* Hf2ZrTiO8 (space group No. 6), neutral oxygen vacancy (next to 1 Hf and 2 Zr), supercell size: 24 atoms, reference: pure elements: r²SCAN+D3(BJ)-ATM (remark: doubtful: it includes the strain energy of another functional's geometry) defect formation enthalpy ΔHf 6.20 eV
* CdInGaO4 (space group No. 74), neutral indium vacancy, calculated in a cell of 28 atoms: GGA-PBE net spin magnetization integrated over the cell 2.999 μ_B, largest local spin magnetic moment μ_spin 0.350 μ_B
* Cu3SSe2 (space group Cmcm), Cl substituting for Se, 1 in 12: GGA-PBEsol density of states N(E) averaged over approximately EF ± 0.4 eV 0.443 states/eV per atom
* Ti(110) (space group No. 225), 7.2-Å-thick slab: PET-OMat-S (machine-learned potential) specific surface energy 1.77 J/m^2; vs expt.: Ti (P63/mmc): mean surface energy 1.7 J/m²
* MgInAlO4 (space group No. 160), neutral interstitial aluminum, supercell size: 28 atoms, reference: pure elements: GGA-PBE (remark: doubtful: it includes the strain energy of another functional's geometry) defect formation enthalpy ΔHf 4.31 eV
* fcc Ni, iron on a lattice site, 1 of 27 replaced: GGA-PBE density of states N(E) averaged over approximately EF ± 0.4 eV 1.417 states/eV per atom, spin polarization near EF -67.01 %, net spin magnetization integrated over the cell 19.41 μ_B, largest local spin magnetic moment μ_spin 2.825 μ_B
* Sn2S3Se (space group No. 26), sheet, thickness 1 layer: HSE06@PBE (remark: doubtful) CBM depth below vacuum 4.95 eV
* B2 MgPd(110), 11.3-Å-thick slab: LDA (VWN) density of states N(E) averaged over approximately EF ± 0.2 eV 0.405 states/eV per atom
* B4SbP3 (space group No. 215): PET-MAD-S 1.6+D3(BJ) (machine-learned potential) atomic volume 12.9 Å³/atom
* HfTaNbC3 (space group No. 156), lutetium substituting for hafnium, 1 of 4 replaced: PW91 (remark: doubtful: it includes the strain energy of another functional's geometry) energy of substitution 0.55 eV
* Hf2CN(11-20) (space group No. 166), 8.1-Å-thick slab: GGA-PBEsol density of states N(E) averaged over approximately EF ± 0.2 eV 0.344 states/eV per atom
* GaAlNP(010) (space group No. 8), 7.0-Å-thick slab: GGA-PBEsol ionization potential 4.92 eV